Computed values

| formula | symmetry | system | functional | remark | result |
|---|---|---|---|---|---|
| γ-P3N5 | Imm2 | - | HSE06 | - | electronic permittivity 4.65; refractive index 2.16; birefringence 0.191; reflectance below the gap 0.134; electronic polarisability 9.83 Å³ per formula unit |
| ordered Mg0.2Zn0.8Se | P3m1 | - | r²SCAN | - | highest phonon frequency 341 cm-1; highest longitudinal phonon frequency at gamma 341 cm-1; mean phonon frequency 161 cm-1; Debye temperature of the mean phonon frequency 308 K; widest phonon gap 43 cm-1; zero point energy 29.9 meV/atom |
| Ag7In | Fm-3m | - | r²SCAN | - | mean on site force constant (Ag) 71 N/m; mean on site force constant (In) 87 N/m |
| CoAuO2 | R-3m | - | r2SCAN+U | - | rms displacement along one axis at 298 K (Co) 0.052 Å; rms displacement along one axis at 298 K (Au) 0.064 Å; rms displacement along one axis at 298 K (O) 0.063 Å |
| Zr5Ti7O24 | P2 | - | r²SCAN | - | nearest neighbours (Ti–O) 1.85 Å; nearest neighbours (Zr–O) 2.02 Å |
| CaAgInF6 | P42nm | - | r²SCAN | signs depend on the cell's orientation | ions' part of the Pockels coefficient (r13) -0.07 pm/V; ions' part of the Pockels coefficient (r51) -0.05 pm/V; ions' part of the Pockels coefficient (r33) -0.21 pm/V |
| NbRhGe | F-43m | temperature: 600 K | r²SCAN | - | frequency below which heat is carried in 100 nm grains (50%) 119 cm-1; frequency below which heat is carried in 100 nm grains (90%) 190 cm-1 |
| PrZr2F11 | Ibam | - | r²SCAN | - | highest polar longitudinal frequency 648 cm-1 |
| Ba2Y2O5 | C2/m | at 600 K | r²SCAN | - | lattice thermal conductivity within one 100 nm grain (a) 2.0 W/(m K); lattice thermal conductivity within one 100 nm grain (b) 2.1 W/(m K); lattice thermal conductivity within one 100 nm grain (c) 1.6 W/(m K) |
| CaAgBi | P63mc | at 300 K | r2SCAN+rVV10 | - | lattice thermal conductivity (a) 1.8 W/(m K); lattice thermal conductivity (b) 1.8 W/(m K); lattice thermal conductivity (c) 1.9 W/(m K) |
| SnGe2O4 | P42/mbc | - | r²SCAN | - | highest polar longitudinal frequency 628 cm-1 |
| SrAgSeF | P4/nmm | - | r²SCAN | - | isochoric specific heat at 298 K 0.324 J/(g K) |
| Zr2Pd2InBi | I-42d | electrons in the conduction band | HSE06 + SOC | - | Seebeck coefficient at 600 K (doping 1e+18 per cm³) -458 μV/K; Seebeck coefficient at 600 K (doping 1e+19 per cm³) -424 μV/K; Seebeck coefficient at 600 K (doping 1e+20 per cm³) -234 μV/K; Seebeck coefficient at 600 K (doping 1e+21 per cm³) -76 μV/K |
| GaGeO3 | P-31m | valence-band holes | HSE06 + SOC | - | highest power factor over relaxation time (300 K) 19 ×10¹⁰ W/(m K² s); highest power factor over relaxation time (600 K) 50 ×10¹⁰ W/(m K² s); highest power factor over relaxation time (900 K) 72 ×10¹⁰ W/(m K² s) |
| HgZn3Te4 | Pmn21 | - | HSE06 | - | electronic permittivity 7.91; refractive index 2.81; birefringence 0.040; reflectance below the gap 0.226; electronic polarisability 39.4 Å³ per formula unit |
| ZnNiO2 | R-3m | - | r2SCAN+U | without LO-TO splitting | top optical phonon 538 cm-1 |
| Al2SiS | I-42d | - | r²SCAN | - | isochoric specific heat at 298 K 0.740 J/(g K) |
| Sr2BiNiO6 | I4/m | - | r2SCAN+U | - | rms displacement at 298 K (Sr, c) 0.089 Å; rms displacement at 298 K (Sr, perpendicular to c) 0.085 Å; rms displacement at 298 K (Bi, c) 0.055 Å; rms displacement at 298 K (Bi, perpendicular to c) 0.059 Å; rms displacement at 298 K (Ni, c) 0.073 Å; rms displacement at 298 K (Ni, perpendicular to c) 0.055 Å |
| Sr2GeSe4 | Ama2 | - | r2SCAN+rVV10 and r2SCAN | - | largest longitudinal e 0.59 C/m²; largest longitudinal d 18.4 pC/N; largest shear d 37.3 pC/N; size of hydrostatic d 1.5 pC/N; largest longitudinal g 157 mV m/N; largest thickness coupling k2 5.7 % |
| wurtzite-stannite Cu2CdGeS4 | Pmn21 | at 300 K | r²SCAN | - | cubic forces at classical thermal displacements percent of harmonic 22; four phonon percent of heat carrying phonons scattering 16; tunnelling percent of conductivity 3 |
| La2HfO5 | Pnma | temperature: 600 K | r²SCAN | - | frequency below which heat is carried in 100 nm grains (50%) 60 cm-1; frequency below which heat is carried in 100 nm grains (90%) 177 cm-1 |
| HgAs2 | C2/m | - | r2SCAN+rVV10 | has imaginary modes | most imaginary phonon frequency -18 cm-1; highest phonon frequency 282 cm-1 |
| defect chalcopyrite HgAl2S4 | - | electrons in the conduction band | r2SCAN + SOC | - | Seebeck coefficient at 600 K (doping 1e+18 per cm³) -428 μV/K; Seebeck coefficient at 600 K (doping 1e+19 per cm³) -236 μV/K; Seebeck coefficient at 600 K (doping 1e+20 per cm³) -88 μV/K |
| BaZnSn2F8 | P-1 | electrons | HSE06 + SOC | - | Seebeck coefficient at 600 K (doping 1e+18 per cm³) -710 μV/K; Seebeck coefficient at 600 K (doping 1e+19 per cm³) -512 μV/K; Seebeck coefficient at 600 K (doping 1e+20 per cm³) -318 μV/K; Seebeck coefficient at 600 K (doping 1e+21 per cm³) -148 μV/K |